GaAs (F-43m) with Y on 3.12% of the Ga sites (6.9×10²⁰ cm⁻³), periodic array of neutral dopants, at the undoped r2SCAN lattice, no spin-orbit coupling
functional: HSE06 on r2SCAN geometries
remark: this method missed its lab check
computed change in E_g with doping (host-like valence edge to host-like conduction edge): 0.084 eV

4H-SiC (P63mc) doped with lead to 1.3×10²¹ cm⁻³ (2.78% of the carbon sites), charge-neutral periodic doping, hexagonal site bonded to 4 silicon atoms, cell fixed to the undoped r2SCAN lattice, dopant site symmetry 3m, no spin-orbit interaction
functional: r2SCAN meta-GGA
remark: the same calculation in HSE06 missed its lab check; another form is close in energy, and other methods may prefer it; other states lie between the host-like edges
computed change in E_g with doping (host-like valence edge to host-like conduction edge): 0.148 eV

Si3Ge (P-4m2) with In on 0.521% of the Si sites (1.9×10²⁰ cm⁻³), ordered alloy, periodic array of neutral dopants, site beside 2 Si and 2 Ge, at the undoped r2SCAN lattice, site symmetry mm2, no spin-orbit coupling
functional: LAK on r2SCAN geometries
remark: the same calculation in HSE06 missed its lab check; another form is close in energy, and other methods may prefer it
computed change in E_g with doping (host-like valence edge to host-like conduction edge): -0.075 eV

cubic ZnS (F-43m) doped with I on 1.56% of the S sites (4.0×10²⁰ cm⁻³), periodic dopants in the neutral charge state, lattice vectors of the r2SCAN-relaxed undoped host, spin-orbit effects omitted
functional: r2SCAN meta-GGA
remark: the same calculation in HSE06 missed its lab check
computed change in E_g with doping (host-like valence edge to host-like conduction edge): -0.006 eV

AlSb (F-43m) with Cd on 6.25% of the Al sites (1.1×10²¹ cm⁻³), periodic array of neutral dopants, at the undoped r2SCAN+rVV10 lattice, no spin-orbit coupling
functional: HSE06 on r2SCAN geometries
remark: this method missed its lab check
computed change in E_g with doping (host-like valence edge to host-like conduction edge): -0.086 eV

titanium-doped InAs (F-43m) with a dopant concentration of 5.6×10²⁰ atoms/cm³ (3.12% of the indium replaced), periodic array of neutral dopants, undoped r2SCAN+rVV10 lattice, site symmetry -42m, no SOC
functional: LAK on r2SCAN geometries
remark: not checked against measurements; another form is close in energy, and other methods may prefer it; other states lie between the host-like edges
computed change in E_g with doping (host-like valence edge to host-like conduction edge): 0.174 eV

cubic ZnS (F-43m) doped with Al on 3.12% of the Zn sites (8.0×10²⁰ cm⁻³), periodic dopants in the neutral charge state, lattice vectors of the r2SCAN-relaxed undoped host, spin-orbit effects omitted
functional: r2SCAN meta-GGA
remark: the same calculation in HSE06 missed its lab check
computed change in E_g with doping (host-like valence edge to host-like conduction edge): 0.008 eV

carbon-doped BAs (F-43m) with a dopant concentration of 5.7×10²⁰ atoms/cm³ (1.56% of the boron replaced), periodic dopants in the neutral charge state, lattice vectors of the r2SCAN-relaxed undoped host, spin-orbit effects omitted
functional: HSE06 on r2SCAN geometries
remark: this method missed its lab check
computed change in E_g with doping (host-like valence edge to host-like conduction edge): -0.062 eV

Ge-doped ZnO (P63mc, 2.08% of Zn sites substituted, 8.8×10²⁰ cm⁻³), neutral dopants in a periodic supercell, lattice constants fixed at the undoped r2SCAN values, 3m site symmetry, without SOC
functional: TASK on r2SCAN geometries
remark: the same calculation in HSE06 missed its lab check
computed change in E_g with doping (host-like valence edge to host-like conduction edge): -0.190 eV

GaSb (F-43m) with P on 3.12% of the Sb sites (5.5×10²⁰ cm⁻³), periodic array of neutral dopants, at the undoped r2SCAN+rVV10 lattice, no spin-orbit coupling
functional: TASK on r2SCAN geometries
remark: the same calculation in HSE06 missed its lab check; other states lie between the host-like edges
computed change in E_g with doping (host-like valence edge to host-like conduction edge): -0.045 eV

InGaZnO4 (R3m) with W on 4% of the Zn sites (4.9×10²⁰ cm⁻³), crystal with Ga and Zn in separate layers, periodic array of neutral dopants, at the undoped r2SCAN lattice, site symmetry 3m, no spin-orbit coupling
functional: LAK on r2SCAN geometries
remark: the same calculation in HSE06 missed its lab check
computed change in E_g with doping (host-like valence edge to host-like conduction edge): -0.002 eV

α-Ga2O3 (R-3c) with F on 1.04% of the O sites (6.5×10²⁰ cm⁻³), periodic array of neutral dopants, at the undoped r2SCAN lattice, no spin-orbit coupling
functional: TASK on r2SCAN geometries
remark: the same calculation in HSE06 missed its lab check
computed change in E_g with doping (host-like valence edge to host-like conduction edge): -0.044 eV

2H-WS2 (P63/mmc) with Sb on 2.08% of the S sites (7.7×10²⁰ cm⁻³), bulk layered crystal, periodic array of neutral dopants, at the undoped r2SCAN+rVV10 lattice, no spin-orbit coupling
functional: r2SCAN on r2SCAN+rVV10 geometries
remark: the same calculation in HSE06 missed its lab check
computed change in E_g with doping (host-like valence edge to host-like conduction edge): -0.067 eV

c-SrTiO3:H (Pm-3m) with H_O on 2.08% of O sites, 1.0×10²¹ cm⁻³, periodic dopants in the neutral charge state, lattice vectors of the r2SCAN-relaxed undoped host, spin-orbit effects omitted
functional: LAK on r2SCAN geometries
remark: the same calculation in HSE06 missed its lab check
computed change in E_g with doping (host-like valence edge to host-like conduction edge): 0.150 eV

N-site-doped GaN (P63mc, [Bi]/([Bi]+[N]) = 2.78%, N_Bi = 1.2×10²¹ cm⁻³), periodic dopants in the neutral charge state, lattice vectors of the r2SCAN-relaxed undoped host, spin-orbit effects omitted
functional: r2SCAN meta-GGA
remark: the same calculation in HSE06 missed its lab check; other states lie between the host-like edges
computed change in E_g with doping (host-like valence edge to host-like conduction edge): 0.161 eV

In-doped MgZnO2 (Pmc2₁), 6.25% In_Mg, 1.3×10²¹ cm⁻³, atomically ordered alloy, neutral dopants on a regular lattice, r2SCAN cell of the dopant-free crystal, SOC off
functional: HSE06 on r2SCAN geometries
remark: this method missed its lab check
computed change in E_g with doping (host-like valence edge to host-like conduction edge): -0.395 eV

rutile GeO2:Zr (P42/mnm) with Zr_Ge on 2.08% of Ge sites, 7.5×10²⁰ cm⁻³, periodic dopants in the neutral charge state, lattice vectors of the r2SCAN-relaxed undoped host, spin-orbit effects omitted
functional: TASK on r2SCAN geometries
remark: the same calculation in HSE06 missed its lab check
computed change in E_g with doping (host-like valence edge to host-like conduction edge): 0.119 eV